compound	space group	case	method	remark	¹⁷O C_Q [MHz]	net unpaired spin inside the atomic Voronoi polyhedron [electrons]
polar orthorhombic HfO2	Pca2_1, orthorhombic	pair made of Zr on the Hf site and Si on the Hf site (Zr_Hf–Si_Hf), charge -1, spin 1/2, about C1 symmetry, nucleus: O with 1 Zr at 2.08 Å and 2 Hf at 2.08 to 2.19 Å, 2.56 Å from the atom with the most spin	r2SCAN on HSE06 geometries	the electron may be partly the host's own	1.36	0.032